| Formula | Case | Theory | Remark | net Rh deposition per ALD cycle at 200 °C [atoms/nm²] |
|---|---|---|---|---|
| Rh-on-Rh(111) thermal ALD with Rh[MeC(NMe)2](CO)₂ and B₂H₆ half-cycles | doses: 10 Pa for 2 s then 100 Pa for 10 s, with 5 s purges, Me-amd: N,N'-dimethylacetamidinate | a mean-field microkinetic model on rev-vdW-DF2 (worse than guessing on published processes) | this model missed its lab check; the model has no sink for the precursor's carbon, so any that stays limits growth; saturation is unsure, as dense layers rebuild the surface; no growth of Rh, with solid B favoured; that may be false, as this functional puts deposition too far uphill | 0.0064 |